Formula & Space group & System & Method & Remark & Highest Γ-point phonon frequency [cm^-1] \\
\hline
AsBInP & R3m, #160 & - & PET-OMAD-S (machine-learned potential) & without LO-TO splitting & 791 \\
BaCs$_2$Se$_4$Zn$_2$ & C2/m, #12 & - & SevenNet-0+D3(BJ) (machine-learned potential) & without LO-TO splitting & 203 \\
CsLiSe & Cmcm, #63 & - & DFT-PBEsol & without LO-TO splitting & 613 \\
BiCd$_2$Cs$_2$Sb & P4mm, #99 & - & PET-OMAD-S (machine-learned potential) & without LO-TO splitting & 129 \\
IrMg$_2$O$_4$ & P2/m, #10 & - & SevenNet-0 (machine-learned potential) & without LO-TO splitting & 616 \\
CaN$_2$Zr & R-3m, #166 & on the lattice of SrZrN2 & BEEF-vdW & without LO-TO splitting & 533 \\
Nb$_4$Ru$_6$Ta$_3$ & R-3m, #166 & - & PET-OMat-S (machine-learned potential) & without LO-TO splitting & 277 \\
CaCoGe & P4/nmm, #129 & - & DFT-PBEsol & without LO-TO splitting & 274 \\